compound, space group, method, V/N [Å3/atom]
LiAlH2, C2/c, r2SCAN meta-GGA, 14.1
Zn2C, "Pn-3m, No. 224", r2SCAN meta-GGA, 14.7
MnVO3, "Cmcm, No. 63", PBE+U, 15.4
LuSbO4, P21/c, r2SCAN meta-GGA, 12.1